First-principles data

formula & space group & functional & result \\
\hline
AgCs2Cl & R-3m, #166 & r²SCAN & density ρ 3.51 g/cm3; energy above the lowest-energy combination of other phases 97 meV/atom; atomization energy per atom 2.41 eV/atom \\
PtZnTeO6 & P321, #150 & r²SCAN & net magnetization 0.00 Bohr magnetons per atom \\